Computed values

When the (10-10) surface plane of La2IrAg (space group R-3m) (12.1 Å slab) is calculated with GGA-PBEsol, the DOS near EF (about ±0.2 eV) is 0.764 states/eV per atom.
When Sc5PSe4 (space group I4/m) is calculated with HSE03, the DOS near EF (about ±0.2 eV) is 0.384 states/eV per atom.
We ran HSE on the (110) surface plane of Sc5Ni4Zn (space group P4/mmm) (6.7 Å slab) (remark: doubtful) and found that its DOS near EF (about ±0.2 eV) is 0.552 states/eV per atom.
We ran HSE12s+SOC on CsBiN (space group C2/m) and found that its DOS near EF (about ±0.2 eV) is 0.465 states/eV per atom.